Simulation summary

GFN1-xTB (tight binding) run on ordered WS1.25Se0.75 [Pm, #6], Pm ordered phase, 40% dissimilar pairs finished: configurational energy relative to the ordered Pm structure containing 45% unlike pairs = 2.031 meV per atom